DFT results

When a Zn dopant on a Sn site (Zn_{Sn}) in SnPtCa [#157] (substituted fraction x = 1/9) is calculated with r2SCAN+SOC, the density of states within about 0.4 eV of the Fermi level is 0.437 states/eV per atom.
When a Mg dopant on a Ru site (Mg_{Ru}) in orthorhombic RuB₂ (substituted fraction x = 1/8) is calculated with r2SCAN+D3(BJ), the density of states within about 0.4 eV of the Fermi level is 0.237 states/eV per atom.
We ran MS2 on Au substituting for Hg in Pd5HgP [P4/mmm] (1 in 4) and found that its density of states within about 0.4 eV of the Fermi level is 0.482 states/eV per atom.
We ran HSE06 hybrid DFT on Hf₃CSb [#63] and found that its density of states within about 0.4 eV of the Fermi level is 0.327 states/eV per atom.